Computed values

| formula | space group | case | theory | result |
|---|---|---|---|---|
| BeSiSb2 | I-42d | - | r²SCAN+rVV10 | calculated band gap 0.58 eV |
| FeTaO4 | Cmmm | temperature: 300, grain: 20 | Boltzmann equation in PET-OMat, on a structure that the potential relaxed and DFT didn't | mean lattice thermal conductivity in grains of 20 nm at 300 K by the Boltzmann equation in a learned potential 6.05 W/(m K) |
| ZnGa$_{2}$GeN$_{4}$ | Pc, no. 7 | - | r²SCAN | lattice thermal conductivity in its best direction at 300 K by the Boltzmann equation in r2SCAN 97.49 W/(m K) |
| BaSrAgInP$_{2}$H$_{2}$ | Pmna, no. 53 | - | r²SCAN | formation energy -0.67 eV/atom |